We ran PBE on the yttrium scandium indium nitride YSc6InN8 (No. 12) (pressurized to 12 GPa) and found that its mean atomic volume is 11.5 Å³ per atom.